First-principles data

Task: estimate the r2SCAN+SOC result for the (110) surface of TiNb2Ru3 [P4/mmm] (6.4 Å film).
Answer: computed electronic band gap 0.00 eV

Task: estimate the BEEF-vdW result for YAgTeS [Cmm2, #35].
Answer: computed electronic band gap 0.59 eV

Task: estimate the HSE result for the (11-20) surface of Sc2C [P-3m1] (9.9 Å film).
Answer: computed electronic band gap 0.00 eV

Q: What does TM give for AlCoNiCu [Pmmm]?
A: The computed electronic band gap is 0.00 eV.

Q: What does LDA give for YIrGa (001) [Pnma, #62] (7.7-Å-thick slab)?
A: The computed electronic band gap is 0.00 eV.

Task: estimate the LDA result for AuCuAl<sub>2</sub>Te<sub>4</sub> [C2, #5].
Answer: computed electronic band gap 0.82 eV

Task: estimate the HSE result for InGaAl₃Sb₅ (indium gallium aluminum antimonide) [Cm, no. 8].
Answer: computed electronic band gap 1.34 eV

Task: estimate the HSE result for SrMgAu<sub>2</sub>Ga<sub>2</sub> (10-10) [P-3m1, #164] (11.6-Å-thick slab).
Answer: computed electronic band gap 0.00 eV

Task: estimate the vdW-DF3-opt2 result for Cd<sub>2</sub>HgS<sub>2</sub>Se (100) [Cmc2<sub>1</sub>, #36] (6.3-Å-thick slab).
Answer: computed electronic band gap 1.33 eV

Q: What does r2SCAN+rVV10 give for BaCoSi (100) [P4/nmm, #129] (3.9-Å-thick slab)?
A: The computed electronic band gap is 0.00 eV.

Task: estimate the HSE12 result for Mg<sub>3</sub>Be<sub>3</sub>NiO<sub>8</sub> [C2/m, #12].
Answer: computed electronic band gap 3.85 eV

Task: estimate the HSE result for a (100) film of Ti2Al3 (about 8 Å thick ({110} on the underlying cubic axes), with Si for the outermost Al).
Answer: computed electronic band gap 0.00 eV

Q: What does HSE give for Sr<sub>4</sub>PbS<sub>5</sub> (110) [I4/m, #87] (6.7-Å-thick slab)?
A: The computed electronic band gap is 3.01 eV.

Task: estimate the mBEEF result for Ca<sub>2</sub>NiCu (11-20) [R3m, #160] (4.0-Å-thick slab).
Answer: computed electronic band gap 0.00 eV

Q: What does mBEEF give for a nanosheet of HfZr<sub>2</sub>Se<sub>3</sub>Te<sub>3</sub> [Cm, #8] (layer count 1)?
A: The computed electronic band gap is 0.00 eV.

Q: What does HSE give for CoCl<sub>3</sub> [P-31m, #162]?
A: The computed electronic band gap is 3.35 eV.